DFT results

According to DFT-r2SCAN, an O atom (bonded to 2 Ga and 1 Zn; 3.85 Å from the defect) at an O vacancy holding one H (charge +1; as H on metal; the missing O was bonded to 1 In, 1 Ga and 1 Zn; nearest metals Zn at 1.9 Å, In at 2.1 Å, Ga at 2.7 Å, Zn at 3.4 Å and Zn at 3.4 Å) in low-density amorphous InGaZnO$_{4}$ (5.53 g/cm³) (remark: such values missed their lab check; a learned potential made the glass; includes a lasting rearrangement of the glass) has a quadrupole coupling C_Q of ¹⁷O of 5.23 MHz and a field-gradient asymmetry η of 0.53.
At the LAK on r2SCAN geometries level, an O atom (bonded to 3 Zn; 3.91 Å from the defect) at interstitial H (charge -1; as a hydroxyl; nearest metals Zn at 2.4 Å, Zn at 2.4 Å, Zn at 2.4 Å, Ga at 2.9 Å and Zn at 2.9 Å) in amorphous Ga-Zn mixed oxide with a molar Ga-to-Zn ratio of 1:5 (remark: such values missed their lab check; a learned potential made the glass; metals trap two of the electrons, and in HSE06 such forms are almost never as stable as charge +1) shows a quadrupole coupling C_Q of ¹⁷O of 5.47 MHz.
According to DFT-r2SCAN, an O atom (bonded to 1 In and 2 Ga; to 1 In, 2 Ga and 1 Zn without the defect; 2.48 Å from the defect) at an O vacancy (charge 0; the missing O was bonded to 2 In and 1 Ga; nearest metals In at 2.2 Å, In at 2.3 Å, Ga at 2.9 Å, In at 3.0 Å and Zn at 3.4 Å) in amorphous indium gallium zinc oxide with an atomic ratio of In:Ga:Zn = 2:3:1 (remark: such values missed their lab check; a learned potential made the glass; it may ionize in a larger cell) has a quadrupole coupling C_Q of ¹⁷O of 3.22 MHz and a field-gradient asymmetry η of 0.46.
At the LAK on r2SCAN geometries level, an O atom (bonded to 1 In, 2 Ga and 1 Zn; 2.90 Å from the defect) at an O vacancy (charge 0; the missing O was bonded to 2 In and 1 Zn; nearest metals Zn at 1.7 Å, In at 1.9 Å, In at 2.1 Å, In at 3.3 Å and Zn at 3.5 Å) in amorphous indium gallium zinc oxide with an atomic ratio of In:Ga:Zn = 2:1:3 (remark: such values missed their lab check; a learned potential made the glass; it may ionize in a larger cell) shows a quadrupole coupling C_Q of ¹⁷O of 3.72 MHz.
At the LAK on r2SCAN geometries level, an O atom (bonded to 2 In and 1 Ga; 2.93 Å from the defect) at interstitial H (charge +1; as a hydroxyl; nearest metals Ga at 2.5 Å, In at 2.7 Å, Ga at 2.9 Å, Ga at 3.2 Å and In at 3.2 Å) in amorphous In-Ga oxide (In:Ga = 3:1) (remark: such values missed their lab check; a learned potential made the glass) shows a quadrupole coupling C_Q of ¹⁷O of 4.82 MHz.
According to HSE06 on r2SCAN geometries, an O atom (bonded to 2 In and 2 Zn at 2.01 to 2.23 Å) in amorphous indium gallium zinc oxide with an atomic ratio of In:Ga:Zn = 3:1:2 (defect-free, quenched sample 7) (remark: such values missed their lab check; a learned potential made the glass) has a quadrupole coupling C_Q of ¹⁷O of 1.71 MHz.
According to HSE06 on r2SCAN geometries, an O atom (bonded to 1 In and 2 Ga; 3.25 Å from the defect) at an O vacancy (charge 0; the missing O was bonded to 2 In and 1 Ga; nearest metals Ga at 1.6 Å, In at 1.7 Å, In at 2.2 Å, Zn at 3.8 Å and In at 3.9 Å) in amorphous indium gallium zinc oxide with an atomic ratio of In:Ga:Zn = 2:1:1 (remark: such values missed their lab check; a learned potential made the glass) has a quadrupole coupling C_Q of ¹⁷O of 4.78 MHz.
At the DFT-r2SCAN level, an O atom (bonded to 3 In and 1 Zn; 3.38 Å from the defect) at an O vacancy (charge +2; the missing O was bonded to 2 In and 2 Zn; nearest metals In at 2.2 Å, In at 2.3 Å, Zn at 2.4 Å, Zn at 2.8 Å and Zn at 3.0 Å) in amorphous indium gallium zinc oxide with an atomic ratio of In:Ga:Zn = 3:1:1 (remark: such values missed their lab check; a learned potential made the glass) shows a quadrupole coupling C_Q of ¹⁷O of -2.01 MHz and a field-gradient asymmetry η of 0.47.
At the HSE06 on r2SCAN geometries level, an O atom (bonded to 1 Ga and 3 Zn; 2.24 Å from the defect) at an O vacancy holding two H (charge 0; as two H on metals; the missing O was bonded to 1 Ga and 3 Zn; nearest metals Ga at 1.9 Å, Zn at 2.0 Å, Zn at 2.0 Å, Zn at 2.3 Å and Ga at 3.4 Å) in amorphous indium gallium zinc oxide with an atomic ratio of In:Ga:Zn = 1:3:6 (remark: such values missed their lab check; a learned potential made the glass) shows a quadrupole coupling C_Q of ¹⁷O of 1.94 MHz.
According to HSE06 on r2SCAN geometries, an O atom (bonded to 1 In and 2 Ga; 2.95 Å from the defect) at an O vacancy holding one H (charge -1; as H on metal; the missing O was bonded to 3 Ga and 1 Zn; nearest metals Ga at 2.0 Å, Ga at 2.2 Å, Ga at 2.4 Å, Zn at 2.4 Å and Ga at 3.0 Å) in amorphous indium gallium zinc oxide with an atomic ratio of In:Ga:Zn = 1:3:2 (remark: such values missed their lab check; a learned potential made the glass; it may ionize in a larger cell; metals trap two of the electrons, and in HSE06 such forms are almost never as stable as charge +1; includes a lasting rearrangement of the glass) has a quadrupole coupling C_Q of ¹⁷O of 5.87 MHz.
At the HSE06 on r2SCAN geometries level, an O atom (bonded to 3 Zn; to 1 In and 3 Zn without the defect; 1.58 Å from the defect) at interstitial H (charge -1; as a hydroxyl; nearest metals Zn at 2.3 Å, Zn at 2.3 Å, In at 2.5 Å, Zn at 2.6 Å and Zn at 2.6 Å) in amorphous In-Zn mixed oxide with a molar In-to-Zn ratio of 1:5 (remark: such values missed their lab check; a learned potential made the glass; it may ionize in a larger cell; metals trap two of the electrons, and in HSE06 such forms are almost never as stable as charge +1; includes a lasting rearrangement of the glass) shows a quadrupole coupling C_Q of ¹⁷O of 2.72 MHz.
According to DFT-r2SCAN, an O atom (bonded to 2 Ga and 2 Zn at 1.84 to 2.46 Å) in amorphous Ga-Zn mixed oxide with a molar Ga-to-Zn ratio of 1:1 (defect-free, quenched sample 1) (remark: such values missed their lab check; a learned potential made the glass; the sign means little, as η is near 1) has a quadrupole coupling C_Q of ¹⁷O of 2.09 MHz and a field-gradient asymmetry η of 0.98.